Calculated properties

* tungsten disilicide, (101) thin film, ca. 9 Å thick, outermost silicon exchanged for arsenic: PBE work function Φ 4.54 eV
* PdPtSi2 (Pmn21), (100) facet, 5.3 Å thin film: PBE surface energy σ 1.34 J/m^2